First-principles data

With rev-vdW-DF2, we obtain for the reaction Ti(N(CH3)2)2Cl2* + H* → Ti(N(CH3)2)Cl2* + HN(CH3)2* on N/Ti-terminated TiN(100) (remark: the saddle is only one stage's, and another may be higher; DFT didn't follow the whole path) a Ti-N distance in the transition state (breaking bond) of 2.08 Å, a N-H distance in the transition state (forming bond) of 1.33 Å, a magnitude of the transition state's imaginary frequency (rigid slab) of 1278 cm-1, a net Bader charge on the adsorbate in the transition state of -0.65 e and a zero-point correction to the forward barrier of -0.02 eV.